DFT results

Crystal; Theory; Remark; Free energy of adsorption with harmonic vibrational contributions at 200 °C and 10 Pa [eV]; Free energy of adsorption with harmonic vibrational contributions at 300 °C and 10 Pa [eV]; Free energy of adsorption with harmonic vibrational contributions at 400 °C and 10 Pa [eV]
WOF* on Si-terminated t-WSi2(112); RPBE//rev-vdW-DF2; the same calculation in rev-vdW-DF2 missed its lab check on binding energies; -3.44; -3.14; -2.85
N2 adsorbed on Co/Si-terminated CoSi2(110); r²SCAN+rVV10//rev-vdW-DF2; the same calculation in rev-vdW-DF2 missed its lab check on binding energies; 0.41; 0.63; 0.85